First-principles data

| Crystal | Case | Method | Remark | Result |
|---|---|---|---|---|
| amorphous Ta2O5 with 4.7 OH per nm² | HfCl4 adsorbed, 1.27 nm² cell, gas at 10 Pa | transition-state theory on rev-vdW-DF2//r2SCAN+rVV10 | not checked against measurements; one patch of a glass that a learned potential made; the slab has a lower form | log10 θ_eq of the intact molecule at 250 °C, neglecting reactions 0.0 |
| amorphous HfO2 with 6.7 OH per nm² | tetrakis(dimethylamido)hafnium adsorbed on a full inhibitor layer of acetic acid (bound by AcOH + OH* → C2H3O2* + H2O; 6.7 per nm²), 1.19 nm² cell, gas at 10 Pa | transition-state theory on HSE06-D3(BJ)//r2SCAN+rVV10 | not checked against measurements; one patch of a glass that a learned potential made; with estimated vibrations | log10 θ_eq of the intact molecule at 250 °C, neglecting reactions -12.8 |
| AlN(0001) with 3/4 ML NH₂ and 1/4 ML NH₃ on the top-layer Al atoms | bis(cyclopentadienyl)dihydridomolybdenum adsorbed, supercell area 1.00 nm², p_gas = 10 Pa | transition-state theory on optB88-vdW//r2SCAN+rVV10 | not checked against measurements; the polar slab has an unscreened field | log10 θ_eq of the intact molecule at 250 °C, neglecting reactions -6.1 |
| Cl-terminated Si(100)-(2×1), one Cl per surface dimer atom | B2H6 adsorbed, supercell area 1.18 nm², p_gas = 10 Pa | transition-state theory on rev-vdW-DF2//r2SCAN+rVV10 | not checked against measurements | log10 θ_eq of the intact molecule at 250 °C, neglecting reactions -8.9 |
| Ru(0001) (clean surface) | (cyclopentadienyl)trimethoxohafnium adsorbed on a full inhibitor layer of (dimethylamino)trimethylsilane (bound by SiMe3(NMe2) → SiC5H14N* + ½ H2; 1.9 per nm²), less one molecule per cell,, supercell area 1.57 nm², p_gas = 10 Pa | transition-state theory on optB88-vdW//r2SCAN+rVV10 | not checked against measurements; with estimated vibrations | log10 θ_eq of the intact molecule at 250 °C, neglecting reactions 0.0 |
| a-Si₃N₄ (NH₂: 4.3 nm⁻², NH: 4.3 nm⁻²) after Mo(cht)(CO)₃(g) → Mo(cht)(CO)₂(ads) + CO(g) | H2 adsorbed, supercell area 1.16 nm², p_gas = 10 Pa | transition-state theory on r2SCAN+rVV10 | not checked against measurements; one patch of a glass that a learned potential made; the slab has a lower form | log10 θ_eq of the intact molecule at 250 °C, neglecting reactions -8.0 |
| amorphous Al₂O₃ surface bearing 7.2 OH groups per nm² | MoF6 adsorbed on a full inhibitor layer of bis(dimethylamino)dimethylsilane (bound by SiMe2(NMe2)2 + H* → SiC4H12N* + C2H7N; 1.8 per nm²), less one molecule per cell,, supercell area 1.11 nm², p_gas = 10 Pa | transition-state theory on rev-vdW-DF2//r2SCAN+rVV10 | not checked against measurements; one patch of a glass that a learned potential made; the slab has a lower form; with estimated vibrations | log10 θ_eq of the intact molecule at 400 °C, neglecting reactions -7.9 |
| bare Cu(111) | MoO2Cl2 adsorbed on a full inhibitor layer of ethanol (bound by EtOH → C2H5O* + ½ H2; 4.7 per nm²), 1.48 nm² cell, gas at 10 Pa | transition-state theory on rev-vdW-DF2//r2SCAN+rVV10 | not checked against measurements; the inhibitors move aside, over an unknown barrier; with estimated vibrations | log10 θ_eq of the intact molecule at 400 °C, neglecting reactions -3.5 |